Formula; Space group; Method; Result
Cs3KBr4; Im-3m; PBE; "mean electronic relative permittivity 2.898; long-wavelength refractive index (mean over directions) 1.702; birefringence (extraordinary less ordinary index) 0.000"
BaPbTi2O6; I4mm; PBEsol; "mean electronic relative permittivity 6.729; long-wavelength refractive index (mean over directions) 2.594"